Calculated properties

An O atom (bonded to 1 In and 2 Ga at 1.83 to 2.32 Å) in a-InGaZnO (In:Ga:Zn = 2:2:1) (sample 1, generated by quenching, no defect introduced) was studied in HSE06 on r2SCAN geometries (remark: such values missed their lab check; a learned potential made the glass), where its ¹⁷O C_Q equals 5.18 MHz.
an unsupported 4-cation-layer (001) slab cleaved from ferroelectric o-Hf0.5Zr0.5O2 (Pca21) (polar direction c, Hf/Zr/Hf/Zr plane sequence, per 26 Å² cell the positive face gains 1 F⁻ and the negative face has as many O replaced with F) was studied in one-shot HSE06 on r2SCAN+rVV10 orbitals and geometries (remark: this method missed its lab check; the k-mesh can miss a band edge), where its IP (bulk VBM, P⁺ surface) equals 7.68 eV and its E_vac − E_VBM(bulk) at the negative polar surface equals 8.69 eV.
An O atom (bonded to 1 Ga and 3 Zn; 2.80 Å from the defect) at an O vacancy holding one H (charge -1; as H on metal; the missing O was bonded to 2 Ga and 1 Zn; nearest metals Zn at 1.6 Å, Ga at 1.8 Å, Zn at 3.0 Å, Ga at 3.2 Å and Zn at 3.3 Å) in amorphous Ga-Zn mixed oxide with a molar Ga-to-Zn ratio of 1:2 was studied in r²SCAN (remark: not checked against measurements; a learned potential made the glass; metals trap two of the electrons, and in HSE06 such forms are almost never as stable as charge +1; without the cell's charged background, about 0.2 eV higher per unit of positive charge; with the core hole its sign may differ), where its initial-state O 1s core-level binding energy shift relative to the O average in the defect-free film equals 1.05 eV and its initial-state ΔBE(O 1s) vs. the same atom without the defect equals 0.14 eV.
CH3CHCHCH2 on Rh(211) was studied in rev-vdW-DF2, where its shortest C–Rh bond length between adsorbate and surface equals 2.09 Å and its length of the longest C-C bond within the adsorbed species equals 1.50 Å.
the gas-phase dissociative ionization e⁻ + As(NH2)3 → As(NH2)2 + NH2⁺ + 2 e⁻ was studied in B2GP-PLYP-D3(BJ)//ωB97X-D3(BJ) (remark: not checked against measurements), where its thermochemical reaction threshold ΔE(0 K) equals 14.04 eV.
Within RPBE//r2SCAN+rVV10, the reaction TiCl4 → TiCl3* + Cl* on native-oxide model for ruthenium consisting of a disordered RuO2 layer on Ru(0001) with 3.8 OH per square nanometre (1.57 nm² supercell) (remark: not checked against measurements; a structure isn't fully relaxed; its electronic state is in doubt; one patch of a glass that a learned potential made; the reference surface relaxed to a lower form) is found to have a ΔE, separated reactants → adsorbed products, annealed surface of 0.38 eV.
aqueous [PbCl4(H2O)]²⁻ (roughly square pyramidal, singlet) was studied in ωB97M-V/SMD//B3LYP-D4 with no outer waters, where its lowest Pb–Cl bond order (Wiberg) equals 0.27, its maximum Pb–Cl Wiberg bond index equals 0.47 and its Pb–O(water) Wiberg bond order equals 0.21.
Within ωB97M-V//ωB97X-D3(BJ), gaseous SnCl3(NC4H8) (name: trichloro(pyrrolidino)tin) is found to have a Cl 3p character of the excess-electron orbital in the relaxed anion of 41 %, a Sn 5s character of the excess-electron orbital in the relaxed anion of 32 %, a Sn 5p character of the excess-electron orbital in the relaxed anion of 19 % and a root-mean-square (RMS) radius of the orbital occupied by the extra electron in the geometry-optimized anion of 2.3 Å.
Within r2SCAN with HSE06 band edges, a silicon-for-aluminum substitution in CuAu-ordered Ga0.5Al0.5As (atomically ordered alloy) (remark: this method missed its lab check) is found to have a maximum stable charge state of 1 e and a minimum stable charge state of 0.00 e.
Within LAK on r2SCAN geometries, an O atom (bonded to 1 Ga and 2 Zn; to 1 Ga and 3 Zn without the defect; 3.52 Å from the defect) at an O vacancy holding two H (charge +2; as one H on metal and a hydroxyl; the missing O was bonded to 1 Ga and 3 Zn; nearest metals Ga at 1.7 Å, Zn at 2.0 Å, Zn at 2.1 Å, Zn at 2.4 Å and Ga at 3.3 Å) in a-InGaZnO (In:Ga:Zn = 1:3:6) (remark: such values missed their lab check; a learned potential made the glass; includes a lasting rearrangement of the glass) is found to have a ¹⁷O C_Q of 4.29 MHz.
Within RPBE, the bcc W(110) / Mo-terminated A15 Mo3Si(001) junction (stacking from bottom to top, 20:6 coincidence cell, strain ≤ 1.7%, close-packed rows rotated by 10° from one crystal to the next) (remark: the same calculation in r2SCAN missed its lab check; an idealized interface; a lower structure may exist) is found to have an interfacial work of adhesion, Mo3Si overlayer on W of 4.48 J/m².
Within r2SCAN+rVV10, atomic H adsorbed on Si0.5Ge0.5(100)-(2×1), with one Cl on each dimer atom (coverage 0.82 per nm²) (remark: one random arrangement of the alloy; a bond of the surface opens) is found to have a shortest bond from adsorbate H to surface Si of 1.49 Å.